Computed values

Crystal, Space group, Case, Method, me* [m_e]
orthorhombic GeH2HgO4, Pmc21, -, DFT-r2SCAN, 0.25
Zn2SnGeO6, R3, -, DFT-PBE, 0.20
tetragonal Bi2Cl2OS, P-4m2, -, DFT (LDA), 0.27
InAl3P2As2, Pm, +2.4% biaxial strain in the (001) plane, DFT (LDA), 0.11
monoclinic As2Ga2Sr, P21/c, -3% equibiaxial strain in (001), TASK, 0.34
2H-S2W, -, "biaxially strained by +3% in the (0001) plane, cell otherwise fixed", LDA (VWN), 0.43
monoclinic C6Si5Sn, C2, at 5 gigapascals, DFT-PBE, 0.29
tetragonal GeMgO2, P4mm, at 3 gigapascals, GLLB-SC, 0.50